Simulation summary

Formula  Space group  Case  Theory  avg. NN distance r_NN [angstrom]  ⟨d⟩ from the Zr site to its 6 NNs [angstrom]
trigonal SnZrSSe3  P3m1, no. 156  keeping the TiSnSSe3 lattice  PBE+D3(BJ)  2.631  2.611